{"formula": "the gas-phase oxidative addition Pt(CH3)2 + HBr → PtH(CH3)2Br", "xc": "PBE0-D3(BJ)//ωB97X-D3(BJ)", "remark": "the same calculation in ωB97M-V missed its lab check on transition metals' reaction enthalpies; the path may end in a higher isomer of the product", "enthalpy of reaction at 298 K [kJ/mol]": -117.3}
{"formula": "reaction of Rh(NH2)Cl2 with NH3 to form Rh(NH2)2Cl and HCl in the gas phase", "xc": "CCSD(T)//ωB97X-D3(BJ)", "remark": "the same calculation in ωB97M-V missed its lab check on transition metals' reaction enthalpies; a large T1 diagnostic", "enthalpy of reaction at 298 K [kJ/mol]": 2.4}
{"formula": "gas-phase ligand exchange Cu(iPr-amd) + Al(N(CH3)2)3 → Cu(N(CH3)2) + Al(N(CH3)2)2(iPr-amd)", "case": "iPr-amd: N,N'-diisopropylacetamidinate", "xc": "ωB97M-V//ωB97X-D3(BJ)", "remark": "not checked against measurements", "enthalpy of reaction at 298 K [kJ/mol]": -23.1, "ΔG of reaction at 100 °C and 1 bar [kJ/mol]": -25.8, "ΔG of reaction at 200 °C and 1 bar [kJ/mol]": -26.0, "ΔG of reaction at 300 °C and 1 bar [kJ/mol]": -26.0, "ΔG of reaction at 400 °C and 1 bar [kJ/mol]": -26.0}
{"formula": "reaction of Ta(NH2)3Cl2 with NH3 to form Ta(NH2)4Cl and HCl in the gas phase", "xc": "ωB97M-V//ωB97X-D3(BJ)", "remark": "this method missed its lab check on transition metals' reaction enthalpies", "enthalpy of reaction at 298 K [kJ/mol]": 68.1, "ΔG of reaction at 100 °C and 1 bar [kJ/mol]": 68.0, "ΔG of reaction at 200 °C and 1 bar [kJ/mol]": 67.8, "ΔG of reaction at 300 °C and 1 bar [kJ/mol]": 67.5, "ΔG of reaction at 400 °C and 1 bar [kJ/mol]": 67.1}
{"formula": "the gas-phase protolysis MoO2Cl2 + CH3SH → MoO2(CH3S)Cl + HCl", "xc": "PBE0-D3(BJ)//ωB97X-D3(BJ)", "remark": "the same calculation in ωB97M-V missed its lab check on transition metals' reaction enthalpies", "enthalpy of reaction at 298 K [kJ/mol]": 14.8}
{"formula": "Rh(CH2CHCH2)(CO)2 + SiCl(CH3)3 → RhCl(CO)2 + Si(CH2CHCH2)(CH3)3 (gas-phase ligand exchange)", "xc": "ωB97M-V//ωB97X-D3(BJ)", "remark": "not checked against measurements", "enthalpy of reaction at 298 K [kJ/mol]": 137.0, "ΔG of reaction at 100 °C and 1 bar [kJ/mol]": 125.1, "ΔG of reaction at 200 °C and 1 bar [kJ/mol]": 122.4, "ΔG of reaction at 300 °C and 1 bar [kJ/mol]": 119.8, "ΔG of reaction at 400 °C and 1 bar [kJ/mol]": 117.3}
{"formula": "reaction of AlCl3 with CH3CH2OH to form Al(CH3CH2O)Cl2 and HCl in the gas phase", "xc": "CCSD(T)//ωB97X-D3(BJ)", "enthalpy of reaction at 298 K [kJ/mol]": 11.9}
{"formula": "gas-phase oxidative addition of CH3OH to W(CO)5 to form WH(CH3O)(CO)5", "xc": "PW6B95-D3(BJ)//ωB97X-D3(BJ)", "remark": "the same calculation in ωB97M-V missed its lab check on transition metals' reaction enthalpies; the path may end in a higher isomer of the product", "enthalpy of reaction at 298 K [kJ/mol]": -16.0}
{"formula": "reaction of RuCl2(CO)3 with HI to form RuClI(CO)3 and HCl in the gas phase", "xc": "PW6B95-D3(BJ)//ωB97X-D3(BJ)", "remark": "the same calculation in ωB97M-V missed its lab check on transition metals' reaction enthalpies", "enthalpy of reaction at 298 K [kJ/mol]": -36.1}
{"formula": "Ga(CH3)2F + Al(CH3)3 → Ga(CH3)3 + Al(CH3)2F (gas-phase ligand exchange)", "xc": "r²SCAN-D4//ωB97X-D3(BJ)", "remark": "not checked against measurements", "enthalpy of reaction at 298 K [kJ/mol]": -68.3}
{"formula": "reaction of TiF4 with PH3 to form Ti(PH2)F3 and HF in the gas phase", "xc": "r²SCAN-D4//ωB97X-D3(BJ)", "remark": "the same calculation in ωB97M-V missed its lab check on transition metals' reaction enthalpies", "enthalpy of reaction at 298 K [kJ/mol]": 152.5}
{"formula": "gas-phase addition of HBr to MoOCl4 to form Mo(OH)BrCl4", "xc": "CCSD(T)//ωB97X-D3(BJ)", "remark": "not checked against measurements", "enthalpy of reaction at 298 K [kJ/mol]": 88.8}